DFT results

WMoS2Te2 (P3m1), P substituting for S (next to 3 W), 1 in 8 by PBE+D3(BJ) → computed E_gap (HOMO-LUMO) 0.000 eV
trigonal In3NPSb (11-20) (No. 156), 8.1 Å thin film by WC → VBM depth below vacuum 4.53 eV